Simulation summary

* BH3 adsorbed on α-cristobalite SiO2(101) with 4.9 single silanols per nm², coverage 0.61 per nm², intact: rev-vdW-DF2//r2SCAN+rVV10 (remark: the same calculation in r2SCAN+rVV10 missed its lab check) adsorption energy per half B2H6 molecule consumed, free B2H6 as reference 0.14 eV
* AlMe3 adsorbed on Si(100)-(2×1), with one NH2 and one H on each dimer, and every NH2 on the same side of the row, coverage 0.85 per nm², intact: rev-vdW-DF2//r2SCAN+rVV10 (remark: not checked against measurements) adsorption energy relative to ½ Al2Me6 -0.78 eV